Calculated properties

Compound & Symmetry & Case & Functional & Remark & Result \\
\hline
MgO & Fm-3m & Pd on Mg's site, charge +2, no free-carrier scattering & HSE06 (partly with r2SCAN force constants) + T-matrix and Boltzmann transport & the same calculation in r2SCAN missed its lab check on dopants that give free carriers; the defect's scattering is probably a little low & defect concentration giving Δκ$_L$/κ$_L$,0 = −10% at 300 K 2.8e+19 per cm³; defect concentration giving Δκ$_L$/κ$_L$,0 = −50% at 300 K 4e+20 per cm³ \\
zinc telluride & F$\bar{4}$3m, no. 216 & substitutional nitrogen on the tellurium site, defects of charge -1, ignoring scattering from mobile carriers & HSE06 (partly with r2SCAN force constants) + T-matrix and Boltzmann transport & the same calculation in r2SCAN missed its lab check on dopants that give free carriers; the defect's scattering is probably a little low & defect concentration giving Δκ$_L$/κ$_L$,0 = −10% at 300 K 1.9e+19 per cm³; defect concentration giving Δκ$_L$/κ$_L$,0 = −50% at 300 K 2.7e+20 per cm³ \\
bixbyite indium oxide & Ia$\bar{3}$, no. 206 & substitutional scandium on the indium site, In(C2) site, q = +2, without phonon-carrier scattering & HSE06 (partly with r2SCAN force constants) + T-matrix and Boltzmann transport & the same calculation in r2SCAN missed its lab check on dopants that give free carriers; the defect's scattering is probably a little low & defect concentration giving Δκ$_L$/κ$_L$,0 = −10% at 300 K 9e+19 per cm³ \\
diamond cubic silicon & Fd$\bar{3}$m, no. 227 & bromine substitutional, defect charge +2, spin moment 1 μ$_B$, phonon-electron scattering not included & PBEsol (partly with r2SCAN force constants) + T-matrix and Boltzmann transport & the same calculation in r2SCAN missed its lab check on dopants that give free carriers; leaves out scattering by the defect's spin or reorientation; from a small supercell, whose images affect the defect strongly & defect concentration giving Δκ$_L$/κ$_L$,0 = −10% at 300 K 2.5e+18 per cm³; defect concentration giving Δκ$_L$/κ$_L$,0 = −50% at 300 K 5.5e+19 per cm³ \\
m-hafnium oxide & - & interstitial iron, q = +2, 2 unpaired e⁻, directional avg., excl. free-carrier scattering & r2SCAN + T-matrix and Boltzmann transport & this method missed its lab check on dopants that give free carriers; the defect's scattering is probably a little low; leaves out scattering by the defect's spin or reorientation; the host's anharmonic force constants fit less well than usual & defect concentration giving Δκ$_L$/κ$_L$,0 = −10% at 300 K 5.6e+19 per cm³; defect concentration giving Δκ$_L$/κ$_L$,0 = −50% at 300 K 8.6e+20 per cm³ \\
zinc-blende Ge$_{0.5}$Si$_{0.5}$ & - & interstitial platinum, modeled as ordered, uncharged defect & PBEsol (partly with r2SCAN force constants) + T-matrix and Boltzmann transport & the same calculation in r2SCAN missed its lab check; may not be converged in the phonon mesh; from a small supercell, whose images affect the defect strongly; the real, disordered material conducts heat much less well; rough, as an atom is too loosely held to be harmonic & defect concentration giving Δκ$_L$/κ$_L$,0 = −10% at 300 K 6.8e+17 per cm³; defect concentration giving Δκ$_L$/κ$_L$,0 = −50% at 300 K 1.8e+19 per cm³ \\